compound  space group  case  method  remark  result  lab value
ThHf<sub>2</sub>O<sub>6</sub>  P-31m, #162  Li<sub>i</sub><sup>×</sup>, 27-atom cell, μ<sub>i</sub> = μ<sub>i</sub>(pure element)  MACE-MPA-0 (machine-learned potential)  -  ΔE<sub>f</sub> -0.48 eV  -
(010) hafnium silicate surface  Cmmm, #65  13.1-Å-thick slab  MS2  -  theoretical band gap E<sub>g</sub> 1.81 eV  bulk HfSiO4 (amorphous): band gap = 6.0 eV
Hf<sub>2</sub>V<sub>2</sub>CN<sub>3</sub>  C2/m, #12  -  PBEsol  without LO-TO splitting  highest Γ-point phonon frequency 734 1/cm  -
SnGe  P-3m1, #164  Vac<sub>Sn</sub><sup>×</sup> (next to 4 Ge), supercell of 32 atoms  LDA  -  N(E) within ~0.4 eV of E<sub>F</sub> 0.191 states/eV per atom  -
InGaAl2Sb4  P1  -  PBEsol  -  theoretical maximum gap around the Fermi energy 0.372 eV; theoretical E<sub>LUMO</sub> − E<sub>HOMO</sub> 0.372 eV  -
SrS  -  (001) film, about 12 Å thick, with Ba for the outermost Sr  revPBE  -  E<sub>vac</sub> − E<sub>VBM</sub> 3.67 eV  -
SiO2  Pna21  (010) surface, 14.1 Å film  HSE06@PBE  -  E<sub>vac</sub> − E<sub>VBM</sub> 9.40 eV  SiO2 (amorphous): ionisation energy = 9.4 eV
(10-10) layered hexagonal aluminum nitride surface  -  11.4-Å-thick slab  PBE  -  E<sub>vac</sub> − E<sub>VBM</sub> 4.62 eV  AlN (P63mc): ionisation energy = 9.5 eV (air-exposed epitaxial film, unchanged after sputter and anneal, synchrotron ARUPS)